[r2SCAN+rVV10, for the best-conducting or the mean polarisation] YSbTe4 (space group P4/nmm): energy of the lowest-lying plasmon mode for the most conducting or the mean polarization = 16.84 eV
[r2SCAN+D4] xenotime YPO₄ (space group I4₁/amd): net magnetization = 0.00 μB/atom
[r2SCAN, averaged at 300 K] monoclinic NaCrGeS₄ (space group Pm): mean hole effective mass m_h* = 1.38 mₑ
[DFT-r2SCAN] tetragonal NaLi₂PdPt₂ (space group P4/mmm): net magnetization = 0.00 μB/atom